{"compound": "CsMgPuSe3", "space_group": "Cmcm", "method": "r2SCAN+rVV10", "mean atoms-in-molecules (AIM) basin volume for Cs [Å3]": 39.3, "mean atoms-in-molecules (AIM) basin volume for Mg [Å3]": 6.5, "mean atoms-in-molecules (AIM) basin volume for Pu [Å3]": 21.7, "mean atoms-in-molecules (AIM) basin volume for Se [Å3]": 41.7}
{"compound": "Pd5GaAs", "space_group": "P4/mmm", "method": "r2SCAN meta-GGA", "mean atoms-in-molecules (AIM) basin volume for Pd [Å3]": 16.3, "mean atoms-in-molecules (AIM) basin volume for Ga [Å3]": 12.2, "mean atoms-in-molecules (AIM) basin volume for As [Å3]": 14.3}
{"compound": "Ag2 Ga1 La1 Sn1", "space_group": "P4/nmm", "method": "r2SCAN meta-GGA", "mean atoms-in-molecules (AIM) basin volume for La [Å3]": 24.3, "mean atoms-in-molecules (AIM) basin volume for Ag [Å3]": 22.5, "mean atoms-in-molecules (AIM) basin volume for Ga [Å3]": 19.0, "mean atoms-in-molecules (AIM) basin volume for Sn [Å3]": 26.1}
{"compound": "AgGa3As2Se2", "space_group": "P-4m2", "method": "r2SCAN meta-GGA", "mean atoms-in-molecules (AIM) basin volume for Ag [Å3]": 23.7, "mean atoms-in-molecules (AIM) basin volume for Ga [Å3]": 16.1, "mean atoms-in-molecules (AIM) basin volume for As [Å3]": 28.6, "mean atoms-in-molecules (AIM) basin volume for Se [Å3]": 30.8}